1. As2GaS3Sc6 [C2/m, no. 12]: DFT-r2SCAN shear elastic modulus 58.5 GPa, Young's modulus of elasticity 144 GPa, Poisson ratio (ν) 0.23, ρ_calc 4.21 g/cm3, bulk modulus of elasticity 90.8 GPa, Ranganathan–Ostoja-Starzewski anisotropy index 0.53
2. S4SnSr2 [Ama2, no. 40]: DFT-HSE06 computed smallest direct band-gap energy E_g,dir 3.62 eV, computed SOC-corrected band gap 3.58 eV, computed direct gap E_g,dir with spin-orbit coupling included 3.58 eV
3. CaGe2Pd2 [I4/mmm, no. 139]: DFT-r2SCAN stiffness matrix element C11 145 GPa, stiffness matrix element C12 49.9 GPa, stiffness matrix element C13 84.9 GPa, stiffness matrix element C33 149 GPa, stiffness matrix element C44 35.4 GPa, stiffness matrix element C66 19.1 GPa
4. CaPPt [I41md, no. 109]: DFT-r2SCAN bare plasma frequency ω_pl 3.31 eV, rms Fermi velocity ⟨v_F²⟩^(1/2) 4.90 ×10⁵ m/s, ρ_0 × λ 22.8 ×10⁻¹⁶ Ω m², plasma frequency along the direction where it is lowest 2.35 eV, largest principal plasma frequency 3.70 eV, resistivity × MFP along the best axis 18.1 ×10⁻¹⁶ Ω m²
5. Pt2Sn3 [P63/mmc, no. 194]: DFT-r2SCAN width of the hyperbolic frequency range 0.00 eV, ⟨ε_2^inter⟩ (800–2500 nm) 32
6. C6H21BN3P [Cc, no. 9]: r²SCAN+rVV10 hole effective mass at 7° from the normal to the bc plane 12 m₀, m*_h,b 25 m₀, hole effective mass at 7° from the c axis 49 m₀
7. NbRuSi2Y2 [P-4m2, no. 115]: DFT-r2SCAN atomic volume 19.7 Å^3/atom
8. CSbV3 [Cmcm, no. 63]: DFT-r2SCAN d_NN(V–C) 2.01 angstrom, d_NN(V–Sb) 2.75 angstrom
9. Au5Bi2Ge2 [C2/m, no. 12]: DFT-r2SCAN ⟨q_Bader⟩(Au) -0.45 e, ⟨q_Bader⟩(Ge) 0.51 e, ⟨q_Bader⟩(Bi) 0.62 e
10. orthorhombic perovskite MgTiO3 [Pnma]: DFT-r2SCAN m*_DOS (electrons) 1.6 m₀, effective density of states for electrons at T = 300 K 5e+19 cm^-3, splitting between the lowest and second-lowest conduction bands 0.00 eV, hole eff. mass 1.0 m₀, effective hole mass for density of states calculations 1.3 m₀, N_v at 300 K 3.9e+19 cm^-3
11. C10H10N4O [P-1, no. 2]: r²SCAN+rVV10 electron occupation of the 2p subshell per carbon atom 2.8, centre of gravity of the occupied C 2p states with respect to the top of the valence band -4.89 eV, electron occupation of the 1s subshell per hydrogen atom 0.6, centre of gravity of the occupied H 1s states with respect to the top of the valence band -5.42 eV, electron occupation of the 2p subshell per oxygen atom 5.1, centre of gravity of the occupied O 2p states with respect to the top of the valence band -3.02 eV
12. BaHfSb2 [R-3m, no. 166]: r²SCAN+rVV10 Ba 5d contribution to N(E_F) in states per eV per Ba atom 0.17, Hf 5d contribution to N(E_F) in states per eV per Hf atom 0.23, Sb 5s contribution to N(E_F) in states per eV per Sb atom 0.002, Sb 5p contribution to N(E_F) in states per eV per Sb atom 0.13
13. Br5Ca2K [Immm, no. 71]: DFT-HSE06 computed smallest direct band-gap energy E_g,dir 4.93 eV, computed SOC-corrected band gap 4.84 eV
14. C14H14ClNO6 [P-1, no. 2]: r²SCAN+rVV10 average volume of carbon atoms by Bader partitioning 8.5 Å³, average volume of hydrogen atoms by Bader partitioning 5.3 Å³, average volume of oxygen atoms by Bader partitioning 15.7 Å³, average volume of nitrogen atoms by Bader partitioning 13.4 Å³, average volume of chlorine atoms by Bader partitioning 29.8 Å³
15. Rh2Si2Sr [Fddd, no. 70]: DFT-r2SCAN bare plasma frequency ω_pl 2.56 eV, rms Fermi velocity ⟨v_F²⟩^(1/2) 3.87 ×10⁵ m/s, ρ_0 × λ 32.6 ×10⁻¹⁶ Ω m², plasma frequency along the direction where it is lowest 1.45 eV, largest principal plasma frequency 3.51 eV, resistivity × MFP along the best axis 18.2 ×10⁻¹⁶ Ω m²
16. AgF4In [Cmmm, no. 65]: DFT-r2SCAN effective hole mass along the crystallographic c axis 5.0 m₀, hole eff. mass (a direction) 23 m₀
17. AgF6InNa2 [R3, no. 146]: r²SCAN + SOC bandgap (r2SCAN, SOC included) 2.48 eV
18. Ca2Ga4IrRh3 [P-4m2, no. 115]: DFT-r2SCAN ε″ (interband, 0.5 eV) 80, ε″ (interband, 0.75 eV) 50, ε″ (interband, 1 eV) 41, ε″ (interband, 1.25 eV) 29, ε″ (interband, 1.5 eV) 27, ε″ (interband, 2 eV) 19
19. Mg2O8Se3 [P-1, no. 2]: DFT-r2SCAN m*_DOS (electrons) 4.9 m₀, effective density of states for electrons at T = 300 K 2.7e+20 cm^-3, splitting between the lowest and second-lowest conduction bands 0.13 eV, hole eff. mass 6.3 m₀, effective hole mass for density of states calculations 7.4 m₀, N_v at 300 K 5e+20 cm^-3
20. BaNi2Si2 [P4/nmm, no. 129]: DFT-r2SCAN principal EFG component V_zz at the Ba site -7.55 ×10²¹ V/m², η_Q(Ba) 0.00, unsigned quadrupole coupling constant (QCC) of Ba 43.1 MHz, highest nuclear quadrupole resonance frequency of barium 21.6 MHz
21. CuPtSi [Pnma, no. 62]: DFT-r2SCAN volume-normalized absorption cross section of a small nanosphere in water (400–700 nm) 17 μm²/μm³, volume-normalized absorption cross section of a small nanosphere in water (700–1350 nm) 6.1 μm²/μm³
22. Ce2CoS5Ti [Cmc21, no. 36]: DFT-r2SCAN atomic volume 20.0 Å^3/atom
23. Ag3S4Ti [I-42m, no. 121]: DFT-r2SCAN ΔE_f -0.57 eV/atom
24. C4NbTi5 [C2/m, no. 12]: DFT-r2SCAN resistivity–mean free path product along the worst axis 34.6 ×10⁻¹⁶ Ω m², spin polarization of the current 14 %
25. CrGa2O8Sb [Cmmm, no. 65]: r²SCAN+U Pugh's ratio B/G 1.97, speed of sound (longitudinal) 7.86 km/s, transverse sound velocity 4.33 km/s, average sound velocity 4.82 km/s, Debye temperature 663 K, minimal lattice thermal conductivity (k_min) 2.0 W m⁻¹ K⁻¹
26. Bi2Co2Zr5 [Cmce, no. 64]: DFT-r2SCAN Co spin moment magnitude (with SOC) 0.63 μB
27. AtO6PtRb [P312, no. 149]: DFT-r2SCAN average volume of rubidium atoms by Bader partitioning 27.2 Å³, average volume of platinum atoms by Bader partitioning 12.2 Å³, average volume of astatine atoms by Bader partitioning 12.8 Å³, average volume of oxygen atoms by Bader partitioning 15.8 Å³
28. ClI3In4 [Cmmm, no. 65]: r²SCAN+rVV10 shifted to the HSE06 gap computed absorption onset relative to the band gap 0.37 eV, optical absorption edge at 10 μm⁻¹ (direct transitions only) 2.55 eV, direct absorption coefficient at 589 nm 4.2 per μm, limiting efficiency of a 0.5-micrometre-thick solar cell based on the direct absorption spectrum 22.8 %
29. Al3RuY8 [P63mc, no. 186]: DFT-r2SCAN Y 4d contribution to N(E_F) in states per eV per Y atom 0.85, Ru 4d contribution to N(E_F) in states per eV per Ru atom 0.37, Al 3p contribution to N(E_F) in states per eV per Al atom 0.34
30. RbDyGeBr6 [P312]: r²SCAN+rVV10 m_e* 1.40 m₀
31. SrLaAuTe2Se [Cmcm]: r²SCAN+rVV10 shear elastic modulus 23.7 GPa, Young's modulus of elasticity 60.7 GPa, Poisson ratio (ν) 0.28, ρ_calc 7.01 g/cm3, bulk modulus of elasticity 46.6 GPa, Ranganathan–Ostoja-Starzewski anisotropy index 0.19
32. As2BiLa4Se [P2/m, no. 10]: r²SCAN+rVV10 CIE 1976 lightness 63, a* value 0.00, b* coordinate in CIELAB colour space -2, CIELAB chroma C* 2